At the optB86b-vdW level, Cr2WPt (Ama2) shows a total magnetic moment per atom of 0.2 μ_B/atom. At the r2SCAN meta-GGA level, RuNi₈ (#139) shows a DOS within ~0.4 eV of EF of 0.975 states/eV per atom, a spin polarization near the Fermi level of -57.47 %, an arithmetic mean of the Voigt and Reuss shear moduli of 106.8 GPa, an E_VRH of 275.9 GPa, a C11 of 397.3 GPa and a C12 of 93.66 GPa. At the DFT (PBEsol) level, a neutral Al antisite on the Ti site in Ti₂NbRu₆Al₃ (#12) (24-site supercell) shows a DOS within ~0.4 eV of EF of 0.661 states/eV per atom. According to r2SCAN meta-GGA, CaTaNbRu₃ (#139) has a DOS within ~0.4 eV of EF of 0.554 states/eV per atom, an arithmetic mean of the Voigt and Reuss shear moduli of 79.74 GPa, an E_VRH of 201.6 GPa, a mixing energy relative to CaNb₂Ru₃ and CaTa₂Ru₃ in the P4/mmm structure of 0.924 meV/atom, a Poisson's ratio (Voigt–Reuss–Hill average) of 0.264 and a vL (polycrystal) of 5.006 km s⁻¹.